crystal & system & method & remark & reaction threshold energy from thermochemistry at 0 K [eV] \\
\hline
neutral loss of OH on electron ionization of gaseous ZrO(OH) (products: ZrO⁺ + OH + 2 e⁻) & - & r2SCAN-D4//ωB97X-D3(BJ) & not checked against measurements & 11.94 \\
gas-phase electron-impact dissociative ionization e + MoOS$_2$ → MoOS⁺ + S + 2e & - & ωB97M-V//ωB97X-D3(BJ) & not checked against measurements & 12.31 \\
the gas-phase dissociative electron attachment e⁻ + TaClBr → TaCl + Br⁻ & - & CCSD(T)//ωB97X-D3(BJ) & not checked against measurements; includes a large, rough spin-orbit shift; a ground state's spin is unsure & 1.07 \\
dissociative electron attachment to gas-phase BOCl$_2$ yielding Cl⁻ and BOCl & - & PBE0-D3(BJ)//ωB97X-D3(BJ) & not checked against measurements & -2.22 \\
the gas-phase dissociative electron attachment e⁻ + PGMEA → CH3OCH2CHCH3 + OAc⁻ & parent molecule: 1-methoxy-2-propyl acetate & ωB97M-V//ωB97X-D3(BJ) & not checked against measurements & 0.65 \\
gas-phase dissociative ionization e⁻ + InH3(NMe3) → InH3⁺ (as loosely held pieces) + NMe3 + 2 e⁻ & - & PBE0-D3(BJ)//ωB97X-D3(BJ) & not checked against measurements & 10.35 \\
gas-phase dissociative ionization e⁻ + Se(SMe)2 → Se(SMe) + SMe⁺ + 2 e⁻ & - & B2GP-PLYP-D3(BJ)//ωB97X-D3(BJ) & not checked against measurements & 11.21 \\
dissociative (e,2e) reaction of gas-phase OsOF$_2$ leading to neutral OsOF and the F⁺ ion & - & PBE0-D3(BJ)//ωB97X-D3(BJ) & not checked against measurements & 22.20 \\
electron-induced dipolar dissociation of gaseous CoOF$_2$ into O⁻ and CoF$_2$⁺ & - & ωB97M-V//ωB97X-D3(BJ) & not checked against measurements; unsure, as CCSD(T) disagrees & 11.19 \\
the gas-phase dissociative ionization e⁻ + TeH → Te + H⁺ + 2 e⁻ & - & r2SCAN-D4//ωB97X-D3(BJ) & not checked against measurements & 16.36 \\
gas-phase dissociative ionization e⁻ + MoCp(CO)2 → Mo(CO)2 + Cp⁺ + 2 e⁻ & - & ωB97M-V//ωB97X-D3(BJ) & not checked against measurements; a ground state's spin is unsure & 12.80 \\
the gas-phase dissociative ionization e⁻ + Si(CF3)Cl2 → Si(CF3)Cl + Cl⁺ + 2 e⁻ & - & r2SCAN-D4//ωB97X-D3(BJ) & not checked against measurements & 16.59 \\
dissociative electron attachment to gas-phase GaCl$_2$(NC$_4$H$_8$) yielding Cl⁻ and GaCl(NC$_4$H$_8$) & ligand: pyrrolidino & PBE0-D3(BJ)//ωB97X-D3(BJ) & not checked against measurements & 0.78 \\
gas-phase dissociative ionization e⁻ + Ir(allyl)(CO)2 → Ir(CO)2 + allyl⁺ + 2 e⁻ & - & r2SCAN-D4//ωB97X-D3(BJ) & not checked against measurements & 11.72 \\
gas-phase dissociative electron attachment e⁻ + NHtBu → tBu + NH⁻ & parent molecule: tert-butylaminyl radical & CCSD(T)//ωB97X-D3(BJ) & not checked against measurements & 2.99 \\
gas-phase dissociative ionization e⁻ + Fe(CO)3(NMe3) → Fe(CO)3⁺ + NMe3 + 2 e⁻ & - & ωB97M-V//ωB97X-D3(BJ) & not checked against measurements; far from the other functionals & 7.96 \\
gas-phase dissociative ionization e⁻ + SiF(OMe) → Si(OMe) + F⁺ + 2 e⁻ & - & B2GP-PLYP-D3(BJ)//ωB97X-D3(BJ) & not checked against measurements & 23.83 \\
the gas-phase dissociative electron attachment e⁻ + TaO(OMe) → TaO + OCH3⁻ & - & CCSD(T)//ωB97X-D3(BJ) & not checked against measurements & 3.11 \\
the gas-phase dissociative electron attachment e⁻ + TeCl(OEt) → TeCl + OEt⁻ & - & PBE0-D3(BJ)//ωB97X-D3(BJ) & not checked against measurements & 0.61 \\
the gas-phase dissociative electron attachment e⁻ + TaCl4(OAc) → TaCl3(OAc) + Cl⁻ & - & ωB97M-V//ωB97X-D3(BJ) & not checked against measurements & 0.19 \\
gas-phase dissociative electron attachment e⁻ + SiHMe2Cl → SiHMe2⁻ + Cl & - & r2SCAN-D4//ωB97X-D3(BJ) & not checked against measurements & 4.06 \\
gas-phase ion-pair formation e⁻ + InH3(PMe3) → InH3⁻ + PMe3⁺ + e⁻ & - & B2GP-PLYP-D3(BJ)//ωB97X-D3(BJ) & not checked against measurements & 8.15 \\
dissociative (e,2e) reaction of gas-phase V(O)H leading to neutral VO and the H⁺ ion & - & B2GP-PLYP-D3(BJ)//ωB97X-D3(BJ) & not checked against measurements & 15.97 \\
gas-phase ion-pair formation e⁻ + SiH3(Me-amd) → SiH3⁺ + Me-amd⁻ + e⁻ & Me-amd: N,N'-dimethylacetamidinato & B2GP-PLYP-D3(BJ)//ωB97X-D3(BJ) & not checked against measurements & 10.24 \\